monoclinic CsMo$_2$O$_2$(PO$_4$)(P$_2$O$_7$) (space group No. 13) by r2SCAN+U => bulk modulus K 26 GPa
tetragonal MgPdAg$_2$ (space group No. 123) by r²SCAN => mean Bader charge on magnesium atoms 1.58 e, mean Bader charge on palladium atoms -0.79 e, mean Bader charge on silver atoms -0.40 e
triclinic C$_{11}$H$_{23}$N$_3$OS$_2$ (space group No. 2) by HSE => calculated energy band gap 3.99 eV
rhombohedral CdIn$_4$P$_4$S (space group No. 160) by r2SCAN+rVV10 => bulk modulus K 69 GPa
hexagonal Ca$_3$EuPt$_2$Si$_6$ (space group No. 191) by r²SCAN => average volume per atom 20.7 Å^3/atom
TaAlGe (space group Fdd2) by r²SCAN => mean Bader charge on tantalum atoms 0.27 e, mean Bader charge on aluminum atoms 0.96 e, mean Bader charge on germanium atoms -1.23 e
hexagonal CsKAuH$_3$ (space group No. 194) by r2SCAN shifted to the HSE06 gap => direct absorption edge (α = 1 μm⁻¹) 3.54 eV, calculated optical absorption onset relative to E$_g$ 0.34 eV, direct absorption edge (α = 10 μm⁻¹) 3.62 eV, 589 nm absorption coefficient due to k-conserving transitions 0.00 per μm, η$_{max}$ of an ideal 0.5 μm thick solar cell (direct transitions only) 1.0 %
monoclinic Y$_2$NiPdO$_6$ (space group No. 14) by r2SCAN+U => C$_{11}$ 262 GPa, C$_{12}$ 158 GPa, C$_{13}$ 120 GPa, C$_{22}$ 309 GPa, C$_{23}$ 147 GPa, C$_{33}$ 276 GPa
DyZn5Al3 (space group I4/mmm) by r²SCAN => nearest-neighbour Zn–Zn distance 2.56 Å, first-neighbor distance r(Zn–Al) 2.61 Å, first-neighbor distance r(Dy–Zn) 3.02 Å
rhombohedral WPd$_2$Cu (space group No. 160) by r²SCAN => optical dielectric constant (real part, 633 nm) -5.2, imaginary part of the dielectric constant at a wavelength of 633 nm 22
monoclinic Mg$_3$Si$_2$As$_4$ (space group No. 15) by r2SCAN with spin–orbit coupling => energy separation of the spin-split valence bands 0.00 meV, valence-band spin-splitting coefficient α 0.00 eV Å, conduction-band spin splitting 0.00 meV, conduction-band spin-splitting coefficient α 0.00 eV Å
ferroelectric CsH$_2$PO$_4$ by r2SCAN shifted to the HSE06 gap => n$_∞$ 1.53, ε$_∞$ 2.35, refractive index at a wavelength of 589 nm 1.54, long-wavelength birefringence 0.024, optical birefringence at 589 nm 0.024, Abbe number V$_d$ 81; vs observed: CsH2PO4 (P21/m): refractive index = 1.508 (at 589 nm, least principal value, optical microscopy)